DFT results

At the HSE06 + transition-state theory with r2SCAN prefactors level, H_i in low-density a-InGaZnO₄ (ρ = 5.24 g/cm³) (mean of the samples) (remark: a learned potential made the glass; the activation energy is too high, to judge by measurements) shows a log10 of the effective defect diffusivity in cm²/s at 100 °C, Fermi level at the conduction band minimum, including trapping at charge -1 of -17.5, a log10 of the effective defect diffusivity in cm²/s at 200 °C, Fermi level at the conduction band minimum, including trapping at charge -1 of -14.3, a log10 of the effective defect diffusivity in cm²/s at 300 °C, Fermi level at the conduction band minimum, including trapping at charge -1 of -12.1 and a log10 of the effective defect diffusivity in cm²/s at 400 °C, Fermi level at the conduction band minimum, including trapping at charge -1 of -10.7.